According to PET-MAD-S 1.6 (machine-learned potential), K₂TeI₆ [Fm3̄m, #225] (remark: without LO-TO splitting) has a highest-frequency Γ mode without LO–TO splitting of 168 cm^-1.